{"formula": "Cd3Hg2S3Se2", "sg": "C2, #5", "case": "(1 0 0) face, 9.4 Å film", "xc": "HSE06", "electron affinity (EA) [eV]": 4.38}
{"formula": "RhTeBr", "sg": "P3m1", "case": "Pd substituting for Rh, 1 in 9", "xc": "rVV10", "remark": "doubtful", "M_tot per cell [μ_B]": 0.407, "max. atomic spin moment m_s [μ_B]": 0.116}
{"formula": "HfZr4TiN6", "sg": "P3m1", "case": "O substituting for N (site 1 of 6), 1 in 18", "xc": "r2SCAN", "unit-cell parameter a [Å]": 3.205, "length of lattice vector c [Å]": 15.67, "mean dopant–neighbour distance over the 6 closest atoms [Å]": 2.356, "relative variation of the volume per atom [%]": 0.392}
{"formula": "PtSeTe", "sg": "P3m1", "case": "neutral Pt interstitial, 45-atom cell", "xc": "r2SCAN", "average DOS within approximately ±0.4 eV of the Fermi level [states/eV per atom]": 0.359}
{"formula": "Nb5W3", "sg": "P4/mmm, #123", "case": "(1 1 0) face, 9.1 Å film", "xc": "rev-vdW-DF2", "work function [eV]": 4.71}
{"formula": "ordered Cd0.5Hg0.5S", "sg": "R-3m, #166", "case": "In on the Hg site, 1 in 7", "xc": "LDA", "calculated energy gap between occupied and unoccupied states [eV]": 0.000}
{"formula": "Ti2PdN", "sg": "P63/mmc, #194", "case": "neutral Ti vacancy defect, 32-atom cell", "xc": "r2SCAN+SOC", "average DOS within approximately ±0.4 eV of the Fermi level [states/eV per atom]": 0.707}
{"formula": "SrH4N2", "sg": "I41/amd", "case": "(001) surface, 10.9 Å film", "xc": "optPBE-vdW", "electron affinity (EA) [eV]": 2.15}
{"formula": "CdHg3ZnSe5", "sg": "Imm2, #44", "case": "(1 0 0) face, 8.5 Å film", "xc": "HISS", "valence band maximum below the vacuum level [eV]": 6.19}
{"formula": "YbCoIn5", "sg": "P4/mmm, #123", "case": "Sn on the In site (12-fold site), 1 in 20", "xc": "r2SCAN", "energy of substitution [eV]": -0.06}
{"formula": "TmSeO3Cl", "sg": "Pnma, #62", "xc": "PBEsol", "net spin moment [μB/atom]": 0.33}
{"formula": "In4PAs2Sb", "sg": "I-4, #82", "case": "neutral antisite As on the Sb sublattice, 32-atom cell, from the pure elements", "xc": "PBEsol", "formation energy E_f [eV]": -0.31}